DFT results

r²SCAN predicts that Sr3Pd2Cu4 (C2/m) has a reflectance (450 nm) of 47 %, a reflectance (550 nm) of 46 %, a reflectance (633 nm) of 47 % and a reflectance (650 nm) of 47 %.